{"formula": "Hf3ZrS5Se3", "sg": "P3m1", "xc": "LDA", "remark": "doubtful: it includes the strain energy of another functional's geometry", "energy of formation [eV per atom]": -1.57}
{"formula": "D03 Fe3Ga", "sg": "Fm-3m", "xc": "SevenNet-l3i5 (machine-learned potential)", "energy of formation [eV per atom]": -0.17}
{"formula": "CsSbTe2", "sg": "R3m", "case": "+3.6% shear strain between [0001] and [11-20]", "xc": "GGA-PBEsol", "calculated band gap [eV]": 0.65}
{"formula": "orthorhombic PbBi2O5", "sg": "Cmc21, no. 36", "xc": "GGA-PBEsol", "onset of strong absorption (10 per μm) [eV]": 1.957, "reflectance at 589 nm [%]": 27.65, "refractive index at 589 nm": 3.058, "extinction coefficient at 589 nm": 0.662, "refractive index at 193 nm": 2.273, "extinction coefficient at 193 nm": 1.881}